BaSrRhH5 (barium strontium rhodium hydride) in Imm2
functional: DFT-r2SCAN
Sr2RhH5–Ba2RhH5 mixing energy (I4mm endmembers as reference): 12.27 meV/atom

Ba3SrRh2H10 in Pmm2
functional: DFT-HSE06
Sr2RhH5–Ba2RhH5 mixing energy (I4mm endmembers as reference): 6.932 meV/atom